{"compound": "alpha-silver orthovanadate", "method": "DD-r²SCANH with spin-orbit coupling", "smallest vertical gap relative to the band gap Eg, both from DD-r2SCANH [eV]": 0.42}
{"compound": "In5Rh2", "space_group": "C2/m", "system": "(11-2) slab", "method": "r²SCAN+rVV10", "work function φ [eV]": 4.18}
{"compound": "Li2Si2SrZn2", "space_group": "R-3m", "system": "(0001) slab", "method": "DFT (r2SCAN)", "work function φ [eV]": 2.74}
{"compound": "S6Sc5", "space_group": "C2/m", "system": "wavelength: 633, thickness: 10", "method": "PBEsol, from the optical spectrum", "Drude plasma frequency [eV]": 4.42}
{"compound": "AlBCu2Se4", "space_group": "I-4", "method": "perturbation theory (r²SCAN)", "high-frequency dielectric constant ε∞ used in the AMSET calculation": 7.8}
{"compound": "BiFO6Ta2", "space_group": "Imma", "method": "G₀W₀@r²SCAN (with r²SCAN's spin-orbit coupling added)", "calculated direct bandgap Eg,dir (G0W0 with SOC) [eV]": 3.57, "calculated minimum direct gap minus fundamental gap from G0W0 with spin-orbit coupling [eV]": 0.03}
{"compound": "ordered In0.75Al0.25N", "space_group": "Pmn21", "method": "DD-RSH-CAM with spin-orbit coupling", "calculated band gap Eg [eV]": 1.82}
{"compound": "BiMgO3", "space_group": "R3", "method": "DFT (r2SCAN)", "shear modulus of elasticity [GPa]": 59, "Young's modulus [GPa]": 152}
{"compound": "KNO3 phase IV", "space_group": "Pnma", "method": "r²SCAN+rVV10", "ΔEf [eV per atom]": -1.11, "measured": "formation enthalpy = -117.76 kcal/mol (niter, 298 K)"}
{"compound": "Al2GaP3", "space_group": "P3m1", "system": "(01-13) slab", "method": "DFT (r2SCAN)", "remark": "may be polar", "surface energy γ [J/m^2]": 1.14}
{"compound": "LiAsF6·H2O", "space_group": "Imma", "method": "r²SCAN+rVV10", "ΔEf [eV per atom]": -2.21}
{"compound": "Al2GeSe", "space_group": "I-42d", "method": "r²SCAN+rVV10", "mass density [g/cm3]": 3.63, "ΔE vs. competing phases [meV/atom]": 19, "crystal binding energy relative to isolated atoms [eV per atom]": 3.98}
{"compound": "Au5Cu4", "space_group": "I4/mmm", "system": "(110) slab", "method": "DFT (r2SCAN)", "surface energy γ [J/m^2]": 1.10}
{"compound": "Ba7B4S13", "space_group": "C2/c", "method": "AMSET (on r²SCAN's bands)", "photodiode electron mobility μn [cm2/V·s]": 1.4, "hole drift mobility in the photodiode [cm2/V·s]": 0.3}
{"compound": "AuPd2Zr2", "space_group": "I4/mmm", "method": "DFT (r2SCAN)", "compression modulus [GPa]": 155}
{"compound": "C2Hf2Zr", "space_group": "R-3m", "method": "DFT (r2SCAN)", "mass density [g/cm3]": 10.31, "ΔE vs. competing phases [meV/atom]": 42, "crystal binding energy relative to isolated atoms [eV per atom]": 7.60, "density of states at the Fermi level [per eV per atom]": 0.49}
{"compound": "GdFeO3-type SRO", "method": "time-dependent r²SCAN", "energy loss at the strongest EEL peak by time-dependent density functional theory [eV]": 31.8}
{"compound": "AsCs2HgI6", "space_group": "Fm-3m", "system": "(331) slab", "method": "r²SCAN+rVV10", "surface energy γ [J/m^2]": 0.22}
{"compound": "Ga2SSi", "space_group": "I-42d", "system": "temperature: 900, bands: hse06, carriers: holes, doping: 19", "method": "AMSET without the carriers' screening of phonons (r²SCAN's bands fitted to HSE06's, with spin-orbit coupling)", "p-type Seebeck coefficient S (10¹⁹ cm⁻³, 900 K, AMSET) [μV K⁻¹]": 577, "AMSET power factor S²σ at optimal hole doping at 900 K [μW/(cm K²)]": 50.6, "(S²σ)_max for hole doping along the highest-PF axis (AMSET, T = 900 K) [μW/(cm K²)]": 56.8, "AMSET peak σS² along the most favorable axis divided by σS² along the least favorable axis at equal p-type doping and 900 K": 1.2, "p-type zT_max at 900 K for an assumed κ_lat": 2.14}
{"compound": "Ho2Mg", "space_group": "I4/mmm", "system": "(001) slab", "method": "r²SCAN+rVV10", "surface energy γ [J/m^2]": 1.06}
{"compound": "Co3Mo", "space_group": "P-6m2", "method": "Meep, on r²SCAN", "photomask dense-line image contrast [%]": 92.1, "mask-induced best-focus difference between two pitches [nm]": 11.8}
{"compound": "K2Te3Zr", "space_group": "P21/c", "method": "DFT (r2SCAN)", "cell volume per atom [Å^3/atom]": 37.1}
{"compound": "In6IrO12", "space_group": "R-3", "method": "Boltzmann equation in r²SCAN", "fraction of the phonon thermal conductivity carried by interband tunneling at 300 K (r2SCAN BTE) [%]": 14.14, "average relative linewidth ⟨Γ/ω⟩ at 300 K from the r2SCAN phonon Boltzmann equation [%]": 3.12}
{"compound": "BiO6SbSn", "space_group": "P312", "method": "DFT (r2SCAN)", "remark": "with spin-orbit coupling", "ΔE vs. competing phases [meV/atom]": 38}